DFT results

When a nearest-neighbor Au$_{\mathrm{Si}}$–C$_{\mathrm{Si}}$ pair in Si (charge 0, spin 1/2, about Cs symmetry, nucleus: Au with 1 C at 2.23 Å and 3 Si at 2.47 to 2.52 Å, part of the defect, 2.52 Å from the atom with the most spin) is calculated with PBEsol on HSE06 geometries, the local spin population from Voronoi analysis is 0.150 electrons.